Calculated properties

Task: estimate the the study of a defect in DD-RSH-CAM (with r2SCAN+rVV10's lattice and size correction) result for a Bi vacancy (V_Bi) in Ba2CaBi2 (Cmc21, orthorhombic).
Answer: distance of the deepest anion-vacancy transition level from the closest band edge in DD-RSH-CAM 0.54 eV and donor ionisation energy E_C − E_D calculated with DD-RSH-CAM 0.09 eV

Task: estimate the the study of a defect in DD-RSH-CAM (with r2SCAN+rVV10's lattice and size correction) result for Se vacancy in Hg2Cd2ZnSe5 (I-4m2).
Answer: distance of the deepest anion-vacancy transition level from the closest band edge in DD-RSH-CAM 0.30 eV and donor ionisation energy E_C − E_D calculated with DD-RSH-CAM 0.30 eV